reaction Ti(CH3CH(CH3)O)N* → TiN* + CH3CH(CH3)O* on N/Ti-terminated TiN(100); rev-vdW-DF2; Ti-O distance in the transition state (breaking bond) 3.53 Å; magnitude of the transition state's imaginary frequency (rigid slab) 38 cm-1; net Bader charge on the adsorbate in the transition state -0.75 e; zero-point correction to the forward barrier -0.03 eV